Calculated properties

crystal & space group & theory & shear modulus [GPa] & modulus of elasticity in tension [GPa] \\
\hline
B$_2$CGd & I4$_1$/amd, No. 141 & r2SCAN & 108 & 263 \\
Cl$_9$Cs$_5$Nb$_2$S$_4$ & Immm, No. 71 & r²SCAN+rVV10 & 9 & 23 \\
Ir$_4$Li$_3$Rh$_5$ & Imm2, No. 44 & PBE & 100 & 260 \\
double perovskite La$_2$LiO$_6$Sb & - & r2SCAN & 57.6 & 144 \\
CsGa$_2$InRb & I4/mmm, No. 139 & r2SCAN & 13 & 30 \\
WBe2B2 & I4/mmm & r2SCAN & 185 & 445 \\
VCrB4 & R-3m & r2SCAN & 256 & 596 \\
CoIrTi$_2$ & Fm$\bar{3}$m, No. 225 & r2SCAN & 87 & 229 \\